Simulation summary

Formula, Space group, System, Theory, Remark, Volume [A^3/atom]
spinel cadmium gallium oxide, -, -, BEEF-vdW, -, 12
InAlN2, P3m1, at 5 GPa, PET-OMAD-S (machine-learned potential), -, 13
Cs2TlInTe2, Pm, 2 + 2 superlattice, PBEsol, -, 43
orthorhombic ordered Ga0.25Al0.75Sb0.25As0.75, Pmm2, -, PET-MAD-S 1.6 (machine-learned potential), -, 24
FeMo3Al2, P3m1, -, PBEsol, not the ground state, 14
cubic Ba2ZrPdO6, Fm-3m, -, r2SCAN, -, 14
orthorhombic Y3GaO6, Cmc2_1, at p = 12 GPa, r²SCAN+D3(BJ)+SOC, -, 12
tetragonal Hf5Cd, P4/mmm, +2% strain applied along the [100] axis, AM05, -, 21